First-principles data

ordered Hf₀.₅Zr₀.₅O₂ (Pc, monoclinic), substitutional La impurity at the Hf site next to H in an interstitial position, polar orthorhombic phase, Hf and Zr in alternate (001) planes, charge -1, spin 1/2, about C1 symmetry, nucleus: La with 8 O at 2.23 to 2.96 Å and 1 H at 2.46 Å, part of the defect, 3.43 Å from the atom with the most spin by HSE06 (remark: hardly checked against measurements for such a metal; this charge is never the stable one; the isotropic part lacks core polarization) → lanthanum-139 principal hyperfine constant closest to zero 1.18 MHz, middle eigenvalue of the ¹³⁹La hyperfine interaction tensor (ordered by absolute value) -12.5 MHz, largest-magnitude principal value of the HFC tensor A(¹³⁹La) -13.2 MHz
A-type La₂O₃, substitutional N impurity at the O site next to a missing La atom, charge -3, spin 1/2, on the O site with 6 La at a mean 2.73 Å, about C1 symmetry, nucleus: La with 6 O at 2.28 to 2.84 Å and 1 N at 2.73 Å, 2.73 Å from the atom with the most spin, mean of 2 alike by HSE06 (remark: the isotropic part lacks core polarization) → lanthanum-139 principal hyperfine constant closest to zero -9.57 MHz, middle eigenvalue of the ¹³⁹La hyperfine interaction tensor (ordered by absolute value) -17.0 MHz, largest-magnitude principal value of the HFC tensor A(¹³⁹La) -20.7 MHz